Computed values

trigonal Hg3Ga3Te2SeI3 (P31m)
functional: rVV10
formation energy: -0.41 eV per atom